DFT results

Compound & Theory & d(Ta–I) at the transition state for the bond being cleaved [Å] & Absolute value of the transition-state imaginary frequency, frozen slab [1/cm] & Total net Bader charge of the adsorbed species in the TS geometry [e] & Zero-point energy correction to the forward activation energy [eV] \\
\hline
splitting of adsorbed TaNI$_4$ into adsorbed TaNI$_3$ and one iodine adatom on the nitrogen-terminated (10$\bar{1}$1) plane of epsilon-phase TaN & rev-vdW-DF2 & 3.40 & 18 & -1.41 & 0.00 \\